First-principles data

## Au4Ag3Al in P4/mmm, (110) surface, 8.4 Å film
EAM (force field) results
surface energy: 1.03 J/m2

## scheelite-type YVO4 in I41/a, (101) surface, 4.6 Å slab
AM05 results
remark: doubtful: it includes the strain energy of another functional's geometry
surface energy: 0.65 J/m2

## tetragonal HgZn4Te5 in I-4m2, (100) surface, 4.4 Å slab
WC results
remark: doubtful: it includes the strain energy of another functional's geometry
surface energy: 0.32 J/m2

## orthorhombic MnFe2Ni3 in Amm2, (010) surface, 6.9 Å slab
DFT (LDA) results
remark: doubtful: it includes the strain energy of another functional's geometry
surface energy: 3.09 J/m2

## hexagonal ZrTaAlC in P63mc, (10-10) surface, 8.2 Å slab
hybrid DFT (HSE06) results
remark: doubtful: it includes the strain energy of another functional's geometry
surface energy: 2.78 J/m2

## orthorhombic La2HfZrPt2 in Ibam, (001) surface, 7.0 Å slab
HISS results
remark: doubtful: it includes the strain energy of another functional's geometry
surface energy: 1.47 J/m2

## tetragonal SrAg5In in I-4m2, (100) surface, 3.6 Å slab
HSEsol results
remark: doubtful: it includes the strain energy of another functional's geometry
surface energy: 0.94 J/m2

## monoclinic CuBSSe in Cc, (010) surface, 3.6 Å slab
BEEF-vdW results
remark: doubtful: it includes the strain energy of another functional's geometry
surface energy: 0.15 J/m2

## rhombohedral CoPt3 in R-3m, (11-20) surface, 6.8 Å slab
DFT (r2SCAN) results
surface energy: 2.12 J/m2

## orthorhombic Cs2PdTe2 in Immm, (100) surface, 8.1 Å slab
HISS results
remark: doubtful: it includes the strain energy of another functional's geometry
surface energy: 0.43 J/m2

## rhombohedral MgTi3O6 in R-3, (11-20) surface, 10.3 Å slab
r²SCAN+rVV10 results
surface energy: 1.63 J/m2

## Y2CuSe in Cmcm, (100) surface, 11.6 Å film
DFT (LDA) results
remark: doubtful: it includes the strain energy of another functional's geometry
surface energy: 1.40 J/m2